Simulation summary

ωB97M-V/SMD//B3LYP-D4 run on the third transition state in the aqueous cleavage of the Si-O bond of Si(OSiH3)(OH)2-OSiH3 (a cluster model of SiO2) by water (helped by F⁻), 3 further explicit waters, etchant at 1 mol/L, associative path; at this point: H transfer finished: Si-O Wiberg bond order (bond to the leaving group) = 0.42, intrinsic atomic orbital charge on the central Si = 1.87 e, intrinsic atomic orbital charge on the leaving O = -0.89 e
unimolecular rate theory on ωB97M(2)//PBE0-D3(BJ) run on gaseous cyclo[C(CH3)(SiI3)CHCHCHCH], 10 Pa in 100 Pa of N2 (remark: the same calculation in ωB97M-V missed its lab check on main-group rates; faster routes may be missing) finished: log10 of an upper bound on the total one-step unimolecular decomposition rate in s⁻¹ (100 °C) = -18.3, log10 of an upper bound on the total one-step unimolecular decomposition rate in s⁻¹ (200 °C) = -10.0, log10 of an upper bound on the total one-step unimolecular decomposition rate in s⁻¹ (300 °C) = -4.7, log10 of an upper bound on the total one-step unimolecular decomposition rate in s⁻¹ (400 °C) = -0.9, temperature at which an upper bound on the total one-step unimolecular decomposition rate reaches 0.01 s⁻¹ = 365 °C
rev-vdW-DF2//r²SCAN+rVV10 run on hydroxylated monoclinic HfO2(-111), with 2.3 terminal OH and 2.3 bridging OH per nm², reaction Mo(CO)6 → Mo(CO)5* + CO (neutral ligand's displacement), 1.31 nm² cell (remark: not checked against measurements; a more strongly bound state lies off this path; the barrier may be largely the molecule's release from another site) finished: activation barrier (from the adsorbed state) = 1.17 eV, overall barrier (largest rise from any state to a later one, desorption included) = 1.17 eV
r²SCAN+rVV10 run on bare (110) face of tungsten, reaction Mo(CO)6 → Mo(CO)5* + CO* at a full inhibitor layer of ethanethiol (bound by EtSH → C2H5S* + ½ H2; 6.1 per nm²), less one molecule per cell,, 1.48 nm² cell (remark: not checked against measurements; other bonds change too; the inhibitors move aside, over an unknown barrier) finished: reaction energy (from the separated reactants to the adsorbed products) = -2.47 eV
r²SCAN on PBEsol geometries run on TiSi2 (Fddd), randomly placed interstitial N atoms, 11.9 per 100 lattice sites (remark: a cell changed shape, which a film might not allow) finished: rough share of the projected density of states at the Fermi level (on Ti) = 78 %, rough share of the projected density of states at the Fermi level (on Si) = 18 %, rough share of the projected density of states at the Fermi level (on N) = 4 %
r²SCAN with semicore states run on amorphous Ga₂O₃, O atom (bonded to 3 Ga at 1.85 to 2.09 Å), defect-free, quenched sample 1 (remark: such values missed their lab check; a learned potential made the glass) finished: quadrupole coupling C_Q of ¹⁷O = 5.04 MHz
harmonic transition-state theory on RPBE//rev-vdW-DF2 run on AlFI* → AlI* + F* on the Al-terminated Al₃Ta(110) surface finished: log10 of the forward rate constant in s⁻¹ (200 °C) = 6.4, log10 of the forward rate constant in s⁻¹ (300 °C) = 7.6, log10 of the forward rate constant in s⁻¹ (400 °C) = 8.4
a collision-limit estimate on r²SCAN-D4//PBE0-D3(BJ) run on gas-phase reaction AlBr3(PMe3) → AlBr3 + PMe3 (remark: not checked against measurements) finished: log10 of an upper bound on the high-pressure rate constant in s⁻¹ (200 °C) = 1.2, log10 of an upper bound on the high-pressure rate constant in s⁻¹ (300 °C) = 4.3, log10 of an upper bound on the high-pressure rate constant in s⁻¹ (400 °C) = 6.4